Computed values

ZnGaSe2 (zinc gallium selenide) (space group P4/nmm, tetragonal)
functional: r²SCAN+rVV10
cell volume per atom: 22.2 Å3/atom